DFT-HSE06 predicts that interstitial Si near the interface of HfO2/SiO2 on Si(001) (1.3 Å into the amorphous HfO2 from interface 2, the first interface of SiO2 with HfO2, bonded to 1 Hf + 3 O at charge +2, bonded to 3 O + 1 Si at charge 0) (remark: one site in one model; includes a wider rearrangement of the stack; its depth differs with its charge; this method missed its lab check; includes rebonding) has an optical (vertical) transition level ε_opt(+2→+1) above the valence band edge of Si of 1.89 eV, a reorganisation energy released in charge state +1 after vertical charge transition from +2 of 0.89 eV and a total mass-weighted displacement, +2/+1 of 3.7 amu^½ Å.
DFT-HSE06 gives a Si vacancy near the SiO2/Si(111) interface (d = 4.0 Å into Si from interface 1, 4 bonded Si neighbours) (remark: one site in one model; one charge is only metastable; a nearby site is lower; a lower state of another sort isn't counted; this method missed its lab check) an optical (vertical) transition level ε_opt(+1→0) above the valence band edge of Si of 0.16 eV, a reorganisation energy released in charge state 0 after vertical charge transition from +1 of 0.33 eV and a total mass-weighted displacement, +1/0 of 5.5 amu^½ Å.